Simulation summary

Formula, Symmetry, System, Theory, Result
ordered Ge0.375Sn0.625, R3m, -, LDA, formation enthalpy 0.1 eV per atom
KLuS2, R-3m, -, DD-r²SCANH, computed E_g^dir 4.904 eV
TiSiTa2C4, P2/m, using the TiAlTa2C4 cell parameters, r²SCAN, electron-phonon resistivity at 300 K 29 uOhm cm
AgSc2In, Pmmm, -, WC, density of states N(E) averaged over approximately E_F ± 0.2 eV 0.817 states/eV per atom; ⟨v_F⟩ 2.757 10⁵ m/s